| Formula | Space group | System | Functional | Density of states within about 0.2 eV of the Fermi energy [states/eV per atom] |
|---|---|---|---|---|
| (100)-oriented Ta3V2C5 surface | #12 | t_film = 8.9 Å | r2SCAN+SOC | 0.318 |